formula	case	method	remark	C_Q(¹⁷O) [MHz]
amorphous In-Zn oxide (In:Zn = 5:1)	O atom (bonded to 2 In and 2 Zn; 1.84 Å from the defect) at an O vacancy holding two H (charge +2; as one H on metal and a hydroxyl; the missing O was bonded to 2 In and 1 Zn; nearest metals Zn at 1.8 Å, In at 2.2 Å, In at 2.5 Å, In at 3.4 Å and In at 3.4 Å)	HSE06 on r²SCAN geometries	such values missed their lab check; a learned potential made the glass	3.37